[B2GP-PLYP-D3(BJ)//ωB97X-D3(BJ)] gaseous S(NEt2)2, name: bis(diethylamido)sulfur (remark: not checked against measurements): IP_vert = 8.04 eV, adiabatic ionization energy = 6.86 eV
[HSE06] beta-Ga₂O₃, Mg–Fe complex (Mg_Ga–Fe_Ga), charge 0, spin 2, on the Ga site with 6 O at a mean 2.00 Å and the Ga site with 6 O at a mean 2.00 Å, about C1 symmetry, nucleus: O with 2 Ga at 1.83 to 1.84 Å and 1 Fe at 1.97 Å, 1.97 Å from the atom with the most spin: ¹⁷O principal hyperfine coupling constant (smallest in magnitude) = -18.8 MHz, ¹⁷O HFC principal value Aii (second largest in magnitude) = -22.9 MHz, principal component of A(¹⁷O) with the largest absolute value = -30.2 MHz, core spin-polarisation contribution to A_iso(¹⁷O) = 4.24 MHz
[rev-vdW-DF2] reaction HCl* → Cl* + H* on Al-terminated D023-ZrAl₃(110) (remark: this method missed its lab check): intrinsic activation energy of the surface step, from the adsorbed reactant = 0.07 eV, saddle-point energy with respect to the gaseous reactant = -0.19 eV
[LAK with a full core hole on r2SCAN geometries] amorphous indium gallium zinc oxide with an atomic ratio of In:Ga:Zn = 3:2:1, O atom (neighbours Ga at 1.90 Å (which has 4 O), Ga at 1.93 Å (4 O), Ga at 2.21 Å (5 O), In at 2.22 Å (6 O)), quenched, defect-free, sample ID 4, 1 eV broadening applied, energy calibrant: measured ZnO peak (remark: not checked against measurements; a learned potential made the glass): O K-edge absorption cross section at the 1st of 2 peaks = 1.23 Mb, O K-edge XAS peak cross-section (peak 2 of 2) = 0.63 Mb
[harmonic transition-state theory on optB88-vdW//rev-vdW-DF2] the reaction SiHI3* → SiI3* + H* on Si-terminated HfSi(210) (axes b < c < a) (remark: the same calculation in rev-vdW-DF2 missed its lab check on barriers; it probably has a faster way to split; only an estimate, as no saddle converged; further bonds break past the saddle): log10 of the fraction of gas-phase collisions with the surface that lead to reaction at 300 °C = 0.0
[r2SCAN] cubic InP (F-43m, #216), In-site Ga in the core of the 90° In-core Shockley partial, Burgers vector 1/6⟨112⟩, line along ⟨110⟩, glide plane (111), core structure: glide set, with the double-period reconstruction, one defect per 16.7 Å of line: shortest bond length of Ga at the dislocation core in the 0 charge state = 2.36 Å, net atomic charge of Ga at the dislocation core from Löwdin population analysis, charge state 0 = 0.14 e, distance r from the core center, most stable site, charge state 0 = 4.8 Å, ΔV/V (Voronoi) of its most favorable site in the clean core (q = 0) = -4.1 %
[PBEsol on HSE06 geometries] zinc-blende SiGe, vacancy–Sn complex (V_Si–Sn_Ge), an ordered alloy, charge +1, spin 1/2, about Cs symmetry, nucleus: Si with 3 Ge at 2.39 to 2.44 Å and 1 Sn at 2.68 Å, 5.86 Å from the atom with the most spin (remark: sensitive to the k-mesh): Voronoi spin population of the atom = 0.053 electrons
[r2SCAN] Ge, O–B complex (Oᵢ–B_Ge), at the measured lattice, charge -1, C1 but nearly Cs symmetry, local vibrational mode: the highest of 5, shared by the defect's O and B: fraction of the mode's kinetic energy localized on the defect's O atom = 0.53, fraction of the mode's kinetic energy localized on the defect's B atom = 0.47, vibration angle of the defect's O atom from a ⟨111⟩ direction = 8 degrees
[PBEsol] cubic W (Im-3m, #229), random substitution of tungsten by titanium, defect-to-lattice-site ratio 6.0:100: RMS atomic displacement from lattice sites = 0.01 Å, largest principal strain against the equal-volume perfect lattice in any cell, good to 2 points = 0.1 %
[r2SCAN] HfZrO₄ (Pc, #7), H–Sc complex (Hᵢ–Sc_Hf), polar orthorhombic phase, Hf and Zr in alternate (001) planes, charge -2, atom: Hf with 1 H at 2.00 Å and 7 O at 2.07 to 2.43 Å, 2.0 Å from the defect: net Bader charge on Hf in the ground state = 2.59 e, change in Hf Bader charge relative to the perfect crystal = -0.07 e
[r2SCAN+rVV10] single Mg adatom on uncoated TaC(100), unreacted on the surface (remark: this method missed its lab check): Eb = E_slab + E_atom − E_slab+atom = 1.28 eV
[rev-vdW-DF2//r2SCAN+rVV10] NH₂- and H-covered (10-10) face of GaN (one NH₂ on each topmost gallium, one H on each topmost nitrogen), etch step *Ga + *NH2 + HF(g) + H2O(g) → *Ga-F + H2O(g) + NH3(g) (HF turning NH2 into NH3, with H2O as the proton's relay), periodic slab with a lateral area of 0.99 nm² (remark: not checked against measurements): co-adsorption energy of the two reactant molecules (negative if bound) = -1.44 eV, ΣE(isolated products) − ΣE(isolated reactants) = -0.73 eV, overall reaction energy at the best site identified (reactants and products both separated) = -0.90 eV, adsorbed product complex energy with respect to the isolated reactants = -1.16 eV
[RPBE//r2SCAN+rVV10] Si(001)-(2×1):H surface with SB steps of the nonrebonded type, bare only at the reaction site, reaction Si3H8(g) → SiH(SiH3)2* + H* (dissociative adsorption) at two neighbouring atoms of a step's edge (bare Si and bare Si), 4.73 nm² slab cell (remark: not checked against measurements): adsorption energy prior to reaction, negative for binding = 0.49 eV, E_rxn (product vs. separated reactants) = -1.40 eV
[PBE0-D3(BJ) on r2SCAN+rVV10 geometries] SiO₂ (amorphous, densified), reaction Si-O + HCl → Si-Cl + H-O of one molecule with one Si-O bond, one bond selected for low ETS, r = 1.64 Å, CN(attacked Si) = 4 O, CN(leaving O) = 2 Si, θ(Si–O–Si) = 133° (remark: the glass is a bond-switching model): calculated Eg (Γ point, unreacted cell without the molecule) = 8.19 eV, calculated Eg(Γ) of the cell in the reactant complex = 7.79 eV, calculated Eg (supercell, Γ, product state) = 7.60 eV
[r2SCAN+rVV10//rev-vdW-DF2] Rh(MeCp)(chd) adsorbed on Rh(211) precovered with 1.7 (MeCp) per nm², 1.78 nm² cell, chd: 1,3-cyclohexadiene (remark: the same calculation in rev-vdW-DF2 missed its lab check on clean surfaces; an adsorbed state may be short-lived; an adsorbate's ring lies on the surface, and has nearly left its metal; the layer has a lower arrangement that the search missed; the slab's lower magnetic state isn't used): change in adsorption energy relative to the clean surface (positive = weaker binding) = 0.65 eV
[r2SCAN] hexagonal La₂O₃ (P-3m1, #164), N–F complex (N_O–F_O), charge -2, at a 6-fold site of O and a 4-fold site of O, C1 symmetry, atom: the defect's F, with 6 La, 5 O and 1 N as neighbours: largest principal self-force constant with all other atoms frozen = 3.59 eV/Å², on-site force constant along the intermediate principal axis (all other atoms fixed) = 2.78 eV/Å², on-site force constant along the softest direction (all other atoms fixed) = 2.44 eV/Å²
[RPBE] Co substituting for Al at the coincidence interface of RuAl(110) with Si-terminated 3C-SiC(111), 1 solute per 1.64 nm², 13:20 surface unit cell match, twist angle 16.1°, SiC strain 0.8% and -1.3% (remark: the same calculation in r2SCAN missed its lab check; an idealized interface, with no sites tried inside the SiC; includes a transfer of charge that parted faces wouldn't have): free-surface minus interface segregation energy per solute atom (Rice-Wang, negative = embrittling), with the solute on the SiC fracture surface = 2.00 eV
[ωB97M-V without VV10//ωB97X-D3(BJ)] gaseous Ge(hmds)(OH), name: (bis(trimethylsilyl)amido)(hydroxo)germanium: total dipole moment = 1.09 D
[PBEsol ΔSCF on r2SCAN geometries] AlN, N–Sc complex (Nᵢ–Sc_Al), charge -1, atom: Al with 5 N at 1.88 to 1.93 Å, 1.9 Å from the defect (remark: such values missed their lab check, which had only other elements): Al 2p core-level shift relative to the perfect crystal = -0.82 eV
[HSE06 ΔSCF on r2SCAN+rVV10 geometries] pristine monoclinic HfO₂(001), C atom (in C2H5O; bonded to 3 H and C) of reacted Si(OEt)4 (split into C6H15O3Si (on Hf and O) and C2H5O (on Hf)), adsorbed at an areal density of 0.95/nm² (remark: not checked against measurements; the surface is metastable, as it has a lower form; other products may be lower): core-level C 1s binding-energy shift relative to C bonded to 3 H and C in gaseous Si(OEt)4 = 0.10 eV
[r2SCAN with semicore states] amorphous indium gallium zinc oxide with an atomic ratio of In:Ga:Zn = 2:1:1, In atom (bonded to 6 O at 2.14 to 2.41 Å), defect-free, melt-quenched sample 8 (remark: such values missed their lab check, which had only other elements; a learned potential made the glass): ¹¹⁵In C_Q = 243 MHz
[r2SCAN+rVV10] adsorbate-free Ir(111), band of the antisymmetric C-H stretch of CH3 bonded to C (mixed with the symmetric C-H stretch of CH2 bonded to C and Ir; 2 modes per cell) at the reacting site before the step Et* + H* → C2H6 (earlier: C2H6 dissociates at a bond to H), lateral cell size 1.0 nm² (remark: not checked against measurements): surface-normal component of the infrared intensity per cell = 16 km/mol
[HSE06//r2SCAN+rVV10] diamond(111), with one H on each top C atom, after adsorbing 13.7 H per nm², removal of one surface atom as CH2(g), lateral cell area of 0.88 nm² (remark: not checked against measurements; a rebuilt layer, which a real surface needn't reach; an upper bound): lowest removal energy found among the sites, with any ligands supplied by the surface = 6.68 eV
[r2SCAN+rVV10] t-HfO₂:Lu (P42/nmc) with 6.25% Lu on the cation sublattice and 1.56% charge-compensating V_O on the O sublattice, film constrained in plane to the (111) net of the polar phase, biaxially strained by 0%, own lowest-energy orientation, alloy modeled by one Hf₃₀Lu₂O₆₃ SQS (remark: the tetragonal cell is distorted, and is tetragonal only on average): average Born effective charge of Lu = 3.91 e, average Born effective charge of Hf = 5.21 e, average Born effective charge of O = -2.61 e
[rev-vdW-DF2] reaction Ni(CH3CH(CH3)NCHCHNC(CH3)CH3)(iPr-dad)* → Ni(iPr-dad)* + CH3CH(CH3)NCHCHNC(CH3)CH3* on Ni(111), iPr-dad: 1,4-diisopropyl-1,4-diazabutadiene (remark: this method missed its lab check; close to its periodic image, so may depend on the cell's size; the saddle has no imaginary mode on a rigid slab): intrinsic activation energy of the surface step, from the adsorbed reactant = 1.17 eV
[PBE0-D3(BJ)//ωB97X-D3(BJ)] gas-phase proton-transfer reaction SiHCl₃ + CH₃C(O)OH → SiCl₃OC(CH₃)(O) + H₂: 298 K reaction enthalpy = -68.8 kJ/mol
[ωB97M-V/SMD//B3LYP-D4] second intermediate in the aqueous cleavage of the Si-H bond of SiF3-H by HF2⁻ with NH4⁺, 3 further explicit waters, etchant at 1 mol/L, its parts already together, associative path; at this point: adduct: Si–H(leaving group) Wiberg bond index = 0.79, charge of the central Si in Knizia's intrinsic atomic orbital scheme = 1.74 e, net atomic charge of the leaving H from IAO population analysis = -0.30 e, Wiberg index of the Si–O bond just formed = 0.34
[HISS] Si dangling bond (backed by two Si and one O) with added OH near the interface of HfO2/SiO2 on Si(001), in the silicon layer, 0.5 Å away from interface 4 with SiO₂, bottom (001) face (remark: one site in one model; the site was built around H, so may be tight; a lower structure may be missing; not checked against measurements): binding energy of OH at the defect relative to a free OH radical (positive if bound), same charge 0 before and after = 5.26 eV, binding energy (bound if positive) w.r.t. the free OH radical, p-type limit with EF at the VBM of Si = 4.91 eV, Eb relative to an isolated OH radical (positive if bound), EF at midgap of Si = 5.26 eV, binding energy relative to an isolated OH radical (positive if bound), EF at the Si conduction-band minimum = 5.26 eV
[r2SCAN on HSE06 geometries] 4H-SiC (P63mc), P on C's site next to vanadium (V, which isn't a vacancy) on Si's site, 4H polytype, charge +1, spin 1/2, on the quasi-cubic site of C and the quasi-cubic site of Si, about Cs symmetry, nucleus: C with 3 Si at 1.87 to 1.91 Å and 1 V at 1.89 Å, 1.89 Å from the atom with the most spin: Voronoi spin population of the atom = -0.046 electrons
[r2SCAN+rVV10//rev-vdW-DF2] SiH₂I₂ adsorbed on Si-terminated IrSi(011) (axes b < a < c) precovered with 7.6 Si per nm², simulation cell of 1.57 nm² in the surface plane (remark: the same calculation in rev-vdW-DF2 missed its lab check on clean surfaces): adsorption energy, with more negative values meaning stronger binding = -0.63 eV
[RPBE//rev-vdW-DF2] *CH₃NC(CH₃)N → *CH₃NC(CH₂)N + *H on NiAl(100) (Al-terminated): intrinsic activation energy of the surface step, from the adsorbed reactant = 1.25 eV
[PBEsol on HSE06 geometries] bixbyite In2O3 (Ia-3), N on O's site next to Zn on In's site, charge +1, spin 1/2, on the In site with 6 O at a mean 2.19 Å, about C1 symmetry, nucleus: In with 5 O at 2.09 to 2.19 Å, 3.44 Å from the atom with the most spin (remark: the isotropic part lacks core polarization): Fermi contact hyperfine parameter a of ¹¹⁵In = -2.98 MHz, ¹¹⁵In anisotropic HF coupling A_aniso (A∥ = A_iso + 2A_aniso) = 1.90 MHz